DFT results

## bare Mo(110) versus amorphous Si₃N₄ with 4.3 NH₂ and 4.3 NH per nm², initial uptake of MoCl5 after the inhibitor CF3COOH (100 Pa; a layer with a one-molecule gap in each cell wherever it stays), under 10 Pa of precursor
transition-state theory on rev-vdW-DF2//r2SCAN+rVV10 (no better than guessing on published processes) results
remark: this method missed its lab check on sticking probabilities; first steps on ideal surfaces, not a film's selectivity; one patch of a glass that a learned potential made; the limits are for a further step that takes 1 s or no time; the slab has a lower form; this approach missed its lab check on selectivity; uptake on Mo(110) is rough; uptake on Si3N4 is rough
lower bound on the orders of magnitude by which uptake is faster on Mo(110) than on Si₃N₄ at 250 °C: 4.8
lower bound on the orders of magnitude by which uptake is faster on Mo(110) than on Si₃N₄ at 400 °C: 0.8
maximum log10 ratio of uptake rates, Mo(110) over Si₃N₄, at 250 °C (upper bound): 8.6
maximum log10 ratio of uptake rates, Mo(110) over Si₃N₄, at 400 °C (upper bound): 7.8